WIr2 (Cmcm)
functional: r2SCAN
shear modulus: 206 GPa
Young's modulus: 522 GPa